[r²SCAN+SOC] Mg₂AgGaTe₄ [No. 121], +1.5% [001] uniaxial strain: cell volume per atom = 32.4 Å^3/atom
[HSE06+D3(BJ)] 1T-SnSe₂ [No. 164], +2.25% [11̄00] uniaxial strain: calculated E_gap = 1.17 eV [observed: unstrained SnSe2 (P-3m1): band gap 1.0 eV]
[optB88-vdW] B19 VPt, +1.6% [010] uniaxial strain: frequency of the lowest Γ-point optical mode (negative values denote imaginary frequencies) = 72.55 cm^-1
[r²SCAN] MnIr₇ [No. 225] (remark: not the ground state): net magnetization = 0.41 μB per atom
[DFT-LDA] Al₆PAs₃Sb₂ [No. 115] (remark: doubtful: it includes the strain energy of another functional's geometry): E_form = -0.34 eV per atom
[PET-OMat-S (machine-learned potential)] Cs₂K₂Mg₄SbP₃ [No. 107]: frequency of the lowest Γ-point optical mode (negative values denote imaginary frequencies) = 40.62 cm^-1
[GGA-PBEsol] MgY3C [Pm-3m], on the lattice of MgY3O: D(E) averaged from about 0.2 eV below to about 0.2 eV above E_F = 1.298 states/eV per atom
[GW (G0W0@HSE06)] Ba2GaTaO6 [Fm-3m]: calculated minimum direct band gap = 6.007 eV
[r²SCAN] TaPt₅ [No. 12], biaxial ε_∥ = -1.5%, (001) plane: longest Pt–X distance (X = first-shell neighbor) = 2.901 Å, out-of-plane strain ε_⊥ for the (001) orientation = 1.880 %
[r²SCAN] Y₂CN₂O₂ [No. 194], +2.25% [0001] uniaxial strain: ε(0) = 11.6
[PET-OMAD-S+D3(BJ) (machine-learned potential)] MgIn4As4Se [R3m]: modulus of rigidity (Hill average) = 21.28 GPa, E_Hill = 56.58 GPa, elastic constant C11 = 92.41 GPa, elastic constant C12 = 41.22 GPa, elastic constant C13 = 33.91 GPa, elastic constant C33 = 94.43 GPa
[GGA-PBEsol] BeZnS₂ [No. 115]: cell volume per atom = 16.5 Å^3/atom
[GGA-PBEsol] KTlInNbTe4 [I222]: calculated minimum direct band gap = 0.900 eV
[mBJ] PbSbNO₂ [No. 46]: hole effective mass (harmonic mean over directions) = 0.763 m0
[r²SCAN] BaGeAs2O8 [C2/m], -3% biaxial strain in the (001) plane: E_strain = 16.16 meV atom⁻¹, avg. in-plane stress (+ = tension) = -6.397 GPa
[DFT-LDA] KInO2 [P63/mmc]: cell volume per atom = 13.8 Å^3/atom